Simulation summary

formula & space group & case & functional & remark & result & lab value \\
\hline
TiNbMn2 & P4/mmm & - & DFT-r2SCAN & doubtful & net moment 0.35 μB per atom & - \\
Ti$_{2}$MoSi$_{2}$ & P4/mbm, #127 & - & DFT-r2SCAN & - & density of states within about 0.2 eV of the Fermi level 0.382 states/eV per atom & - \\
WNbPt$_{2}$ & Cmmm, #65 & on the lattice of WMoPt2 & DFT-r2SCAN & - & transverse speed of sound in a polycrystal 2.893 km/s; elastic Debye temperature 387.6 K & - \\
TaW$_{5}$Mo$_{4}$ & P4/mmm, #123 & +3% biaxial strain in the (001) plane & DFT-PBEsol & doubtful & density of states within about 0.2 eV of the Fermi level 0.528 states/eV per atom & - \\
geikielite (magnesium metatitanate) & - & -3% uniaxial strain along [0001] & DFT-HSE06 & - & calculated smallest direct gap 5.385 eV; energy relative to the unstrained cell 7.773 meV/atom; uniaxial stress, positive in tension -7.725 GPa & unstrained MgTiO3 (R-3): band gap 3.7 eV (298 K) \\
Hf$_{6}$Si$_{2}$BC & C2/m, #12 & - & TM & doubtful: it includes the strain energy of another functional's geometry & energy of formation -0.80 eV per atom & - \\
ZrAgSi & I4/mmm, #139 & - & OFR2 & - & density of states within about 0.2 eV of the Fermi level 0.280 states/eV per atom & - \\
MnGaGe & P4/nmm, #129 & spins ferromagnetic & DFT-PBEsol & - & calculated band gap 0.00 eV & - \\
C$_{2}$H$_{8}$ClNOGe & P$\bar{1}$, #2 & at 4.5 GPa & PET-OMat-S+D3(BJ) (machine-learned potential) & - & volume 8.6 Å³ per atom & - \\
HfSn$_{4}$Se$_{10}$ & P$\bar{3}$m1, #164 & +0.5% biaxial strain in the (0001) plane & HSE06@PBE & - & calculated band gap 1.21 eV & - \\
LiGe$_{2}$P$_{3}$ & Imm2, #44 & - & PET-OMAD-S (machine-learned potential) & - & bulk modulus 55 GPa & - \\
InNbO4 & P2/c & +0.5% uniaxial strain along [010] & evGW@r2SCAN & - & calculated band gap 5.38 eV & - \\